Simulation summary

Mg$_3$VO$_4$ [P2/c] | DFT (PBEsol) | V/N: 9.3 Å^3/atom
ordered BaS$_{0.25}$Se$_{0.75}$ [Pmmm] | DFT (r2SCAN) | V/N: 35.8 Å^3/atom
MgYPt$_2$Si$_2$ [P$\bar{3}$m1] | MS-PBEl | theoretical electronic band gap: 0.00 eV
NaTlIn$_2$Cl$_4$ [P2/m] | DFT (PBEsol) (remark: doubtful) | hole eff. mass (directional harmonic avg.): 0.318 m0
Rb2AgIrCl6 [I4/m, no. 87] | hybrid DFT (HSE06) | C33: 27.26 GPa | C44: 5.92 GPa | polycrystalline Poisson's ratio ν (Hill average): 0.395 | polycrystalline longitudinal elastic wave velocity v$_l$: 2.864 km s⁻¹ | S-wave velocity of the polycrystalline material: 1.193 km s⁻¹ | Debye characteristic temperature from elastic data: 135.1 K
Cs$_2$SrSnTe$_4$ [I$\bar{4}$2m] | PET-MAD-S 1.6 (machine-learned potential) | lowest optical-branch frequency at the BZ center (negative for an imaginary mode): 43.14 1/cm
MgTl$_2$SiSe$_4$ [I$\bar{4}$2m], in the MgTl$_2$SiTe$_4$ lattice | SCAN+rVV10 | theoretical electronic band gap: 1.11 eV
ScSF [P4/nmm] | DFT (r2SCAN) | V/N: 13.7 Å^3/atom
ilmenite-type zinc metatitanate | rev-vdW-DF2 | theoretical E$_g$ (direct): 3.088 eV; vs lab value: band gap = 3.1 eV
Li$_5$Cd$_4$ [P$\bar{3}$m1] | MACE-MPA-0 (machine-learned potential) | lowest optical-branch frequency at the BZ center (negative for an imaginary mode): 43.78 1/cm
Rb2CdHgSb2 [P-6m2] | DFT (r2SCAN) | V/N: 37.4 Å^3/atom
W2CoCu [Pmm2] | r²SCAN+rVV10 | D(E) averaged from about 0.2 eV below to about 0.2 eV above E$_F$: 0.722 states/eV per atom | ⟨v$_F$⟩: 3.555 10⁵ m/s
Sc$_2$Ag$_3$ [I4/mmm] | hybrid DFT (HSE06) | V/N: 19.4 Å^3/atom
HfSnPtSe6 [P312] | vdW-DF | formation enthalpy: -0.64 eV per atom
CO2 [P42/mnm], at 4 GPa | r²SCANh | theoretical electronic band gap: 8.18 eV
ordered ScSi$_{0.5}$Ge$_{0.5}$ [Amm2], sheared by +3.38% between the [010] and [001] axes | MS2 | theoretical electronic band gap: 0.00 eV
Be$_3$SO$_2$ [Cmc2$_1$] | hybrid DFT (HSE06) | mean interatomic distance between sulfur and its 4 nearest neighbouring atoms: 2.072 Å
tetragonal scheelite BiVO4 [I41/a], +2% uniaxial strain along [001] | DFT (r2SCAN) | a: 5.092 Å | lattice constant c: 11.85 Å | crystal density: 7.000 g cm⁻³ | mean NN distance: 1.839 Å | minimum first-shell distance around Bi: 2.419 Å | maximum first-shell bond length around bismuth: 2.508 Å; vs lab value: unstrained BiVO4 (pucherite, Pbcn): density = 6.57 g/cm³; unstrained BiVO4 (tetragonal scheelite type, I41/a): a = 5.147, c = 11.722 Å
Ti3MoAl4 [C2] | BEEF-vdW | formation enthalpy: -0.30 eV per atom
In7P2As4Sb [R3m] | PET-OMAD-S (machine-learned potential) | V/N: 28.2 Å^3/atom
BaSrPt$_2$Ni$_2$ [Imm2] | hybrid DFT (HSE06) | V/N: 18.9 Å^3/atom
MgPtNiZn [I$\bar{4}$m2] | hybrid DFT (HSE06) | theoretical electronic band gap: 0.00 eV
NaZr2BiTe2 [R-3m], at 4.5 GPa | DFT (r2SCAN) (remark: without LO-TO splitting) | ω$_{max}$(Γ): 214 1/cm
Y$_2$Rh$_3$Al [R$\bar{3}$m] | DFT (PBEsol) | intrinsic resistivity at 300 K: 19.4 uOhm cm